Calculated properties

Calculations on gaseous LaCl3(NHMe2) (name: trichloro(dimethylamine)lanthanum) with G0W0@ωB97X-D3(BJ)//ωB97X-D3(BJ) (remark: not checked against measurements) yield a binding energy of occupied level 13, counted from the highest, with levels of like energy grouped of 22.8 eV, a binding energy of occupied level 14, counted from the highest, with levels of like energy grouped of 23.3 eV, a binding energy of occupied level 15, counted from the highest, with levels of like energy grouped of 24.4 eV, a binding energy of occupied level 16, counted from the highest, with levels of like energy grouped of 26.3 eV, a binding energy of occupied level 17, counted from the highest, with levels of like energy grouped of 26.7 eV and a binding energy of occupied level 18, counted from the highest, with levels of like energy grouped of 30.1 eV.
With G0W0@ωB97X-D3(BJ)//ωB97X-D3(BJ), we obtain for gaseous Bi(NMe2)2 (name: bis(dimethylamido)bismuth) (remark: not checked against measurements) a binding energy of occupied level 13, counted from the highest, with levels of like energy grouped of 14.9 eV, a binding energy of occupied level 14, counted from the highest, with levels of like energy grouped of 15.2 eV, a binding energy of occupied level 15, counted from the highest, with levels of like energy grouped of 15.5 eV, a binding energy of occupied level 16, counted from the highest, with levels of like energy grouped of 17.6 eV, a binding energy of occupied level 17, counted from the highest, with levels of like energy grouped of 18.0 eV and a binding energy of occupied level 18, counted from the highest, with levels of like energy grouped of 19.6 eV.
With G0W0@ωB97X-D3(BJ)//ωB97X-D3(BJ), we obtain for gaseous Cu(nacnac)(PF3) (name: (N,N'-dimethyl-2,4-pentanediiminato)(trifluorophosphine)copper) (remark: not checked against measurements) a binding energy of occupied level 13, counted from the highest, with levels of like energy grouped of 13.6 eV, a binding energy of occupied level 14, counted from the highest, with levels of like energy grouped of 13.7 eV, a binding energy of occupied level 15, counted from the highest, with levels of like energy grouped of 13.8 eV, a binding energy of occupied level 16, counted from the highest, with levels of like energy grouped of 14.3 eV, a binding energy of occupied level 17, counted from the highest, with levels of like energy grouped of 14.6 eV and a binding energy of occupied level 18, counted from the highest, with levels of like energy grouped of 15.2 eV.
With G0W0@ωB97X-D3(BJ)//ωB97X-D3(BJ), we obtain for gaseous FeBr2(CO)4 (name: dibromotetracarbonyliron) (remark: not checked against measurements) a binding energy of occupied level 13, counted from the highest, with levels of like energy grouped of 20.7 eV, a binding energy of occupied level 14, counted from the highest, with levels of like energy grouped of 23.1 eV and a binding energy of occupied level 15, counted from the highest, with levels of like energy grouped of 36.5 eV.